## Bi₂RuAlO₆ (space group C2/m, No. 12)
PBEsol results
density of states N(E) averaged over approximately EF ± 0.2 eV: 0.335 states/eV per atom
near-EF spin polarization: -21.29 %

## Si₂CGe (space group Pmm2, No. 25)
LDA results
density of states N(E) averaged over approximately EF ± 0.2 eV: 0.122 states/eV per atom

## YFe2Si2 (space group I4/mmm)
LDA results
density of states N(E) averaged over approximately EF ± 0.2 eV: 0.874 states/eV per atom

## Mg₂WB₆ (space group P6/mmm, No. 191), under biaxial strain of +2% in the (0001) plane
PBEsol results
density of states N(E) averaged over approximately EF ± 0.2 eV: 0.261 states/eV per atom
average in-plane stress (tensile positive): 11.15 GPa

## FePdNiPt (space group P4/mmm)
rSCAN results
density of states N(E) averaged over approximately EF ± 0.2 eV: 0.628 states/eV per atom
near-EF spin polarization: -53.71 %
highest spin magnetic moment among all atomic sites: 3.362 Bohr magnetons

## LuNi₂B₂C (space group I4/mmm, No. 139), +3% (001) biaxial strain, out-of-plane dimension fixed
PBEsol results
density of states N(E) averaged over approximately EF ± 0.2 eV: 0.503 states/eV per atom
strain energy: 24.64 meV per atom
average in-plane stress (tensile positive): 11.98 GPa

## hexagonal diamond Sn, under biaxial strain of -3% in the (112̄0) plane
PBEsol results
density of states N(E) averaged over approximately EF ± 0.2 eV: 0.078 states/eV per atom
strain energy: 16.89 meV per atom
average in-plane stress (tensile positive): -2.587 GPa

## NiPdSi2 (space group P21/m)
SCAN results
density of states N(E) averaged over approximately EF ± 0.2 eV: 0.285 states/eV per atom

## ZrPtNi2Si4 (space group Pm)
WC results
density of states N(E) averaged over approximately EF ± 0.2 eV: 0.401 states/eV per atom

## InGaTe₂ (space group R3̄m, No. 166)
PBEsol results
density of states N(E) averaged over approximately EF ± 0.2 eV: 0.424 states/eV per atom
average Fermi velocity: 9.371 10⁵ m/s

## CoNiSi₂ (space group Pmn2₁, No. 31), under biaxial strain of -1.5% in the (100) plane
PBE results
density of states N(E) averaged over approximately EF ± 0.2 eV: 0.331 states/eV per atom
strain energy: 1.678 meV per atom
average in-plane stress (tensile positive): -1.553 GPa

## δ′-Ti₂N
r2SCAN results
density of states N(E) averaged over approximately EF ± 0.2 eV: 0.425 states/eV per atom